Formula; Space group; Case; Theory; Remark; Result
gaseous AlPhCl; -; name: chloro(phenyl)aluminium; B2GP-PLYP-D3(BJ)//ωB97X-D3(BJ); not checked against measurements; "vertical ionization energy 7.66 eV; adiabatic ionization energy 6.76 eV; vertical electron affinity 1.24 eV; adiabatic electron affinity 1.70 eV; anion vertical detachment energy 2.11 eV"
amorphous mixed oxide of indium, gallium and zinc in the atomic proportions 4:2:3; -; "In atom (bonded to 6 O; 3.86 Å from the defect) at an O vacancy holding one H (charge +1; as H on metal; the missing O was bonded to 1 In, 1 Ga and 2 Zn; nearest metals Zn at 1.8 Å, Zn at 2.1 Å, In at 2.5 Å, Ga at 2.9 Å and Zn at 3.4 Å)"; LAK on r2SCAN geometries; "such values missed their lab check, which had only other elements; a learned potential made the glass"; quadrupole coupling C_Q of ¹¹⁵In -187 MHz
gaseous SiF(NH2); -; name: amidofluorosilicon; ωB97M-V//ωB97X-D3(BJ); -; change in the cation's energy on relaxing from the neutral's geometry -0.44 eV
hydroxylated α-Al2O3(0001), with 15.3 bridging OH per nm²; -; C atom (bonded to 2 H, and to O of the surface) of intact adsorbed CH2, coverage 0.73 per nm²; r2SCAN+rVV10; at best metastable, as a reacted form is lower; "bond length C-H 1.10 Å; bond length C-O (to the surface) 1.56 Å; height above the adsorbate-free surface's top heavy atom 1.5 Å"
Si; -; boron-vacancy complex, spin-polarized, total moment 1 μB at charge state 0 and 2 μB at charge state -1; HSE06; "the spin is unsure; the carrier changes its orbital on the way; from an extrapolated curve; such barriers missed their lab check, and real ones can be far lower"; classical capture barrier from the configuration-coordinate curves (electron capture at charge 0) 0.02 eV
amorphous mixed oxide of indium, gallium and zinc in the atomic proportions 3:1:2; -; "Zn atom (bonded to 4 O; 3.82 Å from the defect) at an O vacancy (charge +2; the missing O was bonded to 1 In, 2 Ga and 1 Zn; nearest metals Zn at 2.0 Å, In at 2.1 Å, Ga at 2.2 Å, Ga at 2.3 Å and In at 3.7 Å)"; r2SCAN; "such values missed their lab check; a learned potential made the glass; includes a lasting rearrangement of the glass"; "quadrupole coupling C_Q of ⁶⁷Zn 12.4 MHz; field-gradient asymmetry η 0.68"
wet-etch step in which aqueous F⁻ breaks the Si-O bond of the SiO2 cluster model Si(OH)F2-OSiH3; -; with 3 extra explicit water molecules and 1 M etchant, via an associative route; LC-ωPBE-D3(BJ)/SMD//B3LYP-D4; "this method missed its lab check; no saddle was found, so a constrained structure stands in for it"; Gibbs energy of the first transition state relative to the separated reactants (Si-F forms, 25 °C) 37.2 kJ/mol
Al3Sc; Pm-3m, cubic; substrate-free layer, 1.18 nm thick, parallel to the (111) plane, 5 atomic layers thick, top surface covered by an ordered oxygen overlayer at 3.5 atoms nm⁻², T = 300 K, current ∥ [1-21]; r2SCAN; not checked against measurements; "ballistic conductance per width (Fermi level shifted by -0.2 eV) 5.83 G₀/nm; ballistic conductance per width (Fermi level shifted by -0.1 eV) 5.36 G₀/nm; ballistic conductance per width (Fermi level shifted by +0.1 eV) 5.16 G₀/nm; ballistic conductance per width (Fermi level shifted by +0.2 eV) 5.18 G₀/nm"
loss of one I ligand from Al(CH3CH(CH3)O)I2* to form Al(CH3CH(CH3)O)I* + I* on γ-TiAl(110) (Al-terminated); -; -; rev-vdW-DF2; -; "Al-I distance in the transition state (breaking bond) 3.30 Å; magnitude of the transition state's imaginary frequency (rigid slab) 24 cm-1; net Bader charge on the adsorbate in the transition state -1.32 e; zero-point correction to the forward barrier -0.01 eV"
the gas-phase abstraction Cu(iPr-amd) + OH → Cu(CH3CH(CH3)NC(CH3)NC(CH3)CH3) + H2O; -; iPr-amd: N,N'-diisopropylacetamidinate; ωB97M-V//ωB97X-D3(BJ); this method missed its lab check on transition metals' reaction enthalpies; "reaction enthalpy at 298 K -146.6 kJ/mol; Gibbs energy of reaction at 100 °C and 1 bar -147.7 kJ/mol; Gibbs energy of reaction at 200 °C and 1 bar -148.6 kJ/mol; Gibbs energy of reaction at 300 °C and 1 bar -149.7 kJ/mol; Gibbs energy of reaction at 400 °C and 1 bar -150.8 kJ/mol"
α-cristobalite SiO2(101) with 4.9 single silanols per nm²; -; "C atom (in a molecule with no bond to the surface; bonded to 3 H and C; one of 6 alike) of intact adsorbed SiH2(NHtBu)2, coverage 0.61 per nm²"; r2SCAN ΔSCF on r2SCAN+rVV10 geometries; its lab check passed, but had no case like this; core-level C 1s binding energy (from the vacuum level of the adsorbate-free surface, calibrated to one measured line) 290.40 eV
substitutional N at the O site in amorphous InGaZnO4 quenched at 270 K/ps; -; O site, original bond lengths 1.93 Å (Zn), 2.06 Å (In), 2.13 Å (In); HSE06 (relaxed in HSE06); "a learned potential made the glass; not checked against measurements, and a related check on crystals missed; one site in one model; includes a lasting rearrangement of the glass"; "transition level below conduction band (+1/0) 0.97 eV; transition level above valence band (+1/-1) 2.05 eV; transition level above valence band (+1/0) 1.54 eV"
W(110) (clean surface); -; "isopropoxodimethylaluminium adsorbed on a full inhibitor layer of aniline (bound by aniline → C6H6N* + ½ H2; 2.0 per nm²), slab cell with a surface area of 1.48 nm²"; rev-vdW-DF2//r2SCAN+rVV10; not checked against measurements; molecular adsorption energy (negative if bound) -1.40 eV
Pt; Fm-3m, cubic; extrinsic stacking fault (ESF) on (111); LDA on r2SCAN geometries; not checked against measurements; fault energy 335 mJ/m²
splitting of adsorbed CH2OH into adsorbed HCHO and one hydrogen adatom on the silicon-terminated (10-11) plane of hexagonal MoSi2; -; -; harmonic transition-state theory on r2SCAN+rVV10//rev-vdW-DF2; "the same calculation in rev-vdW-DF2 missed its lab check on barriers; the surface itself rearranges"; "log10 of the forward rate constant in s⁻¹ (200 °C) 6.6; log10 of the forward rate constant in s⁻¹ (300 °C) 7.7; log10 of the forward rate constant in s⁻¹ (400 °C) 8.5"
reaction HfCl3(OSiH3)(g) → HfCl3(g) + SiH3O(g); -; -; B2GP-PLYP-D3(BJ)//ωB97X-D3(BJ); not checked against measurements; bond dissociation energy at 0 K 6.25 eV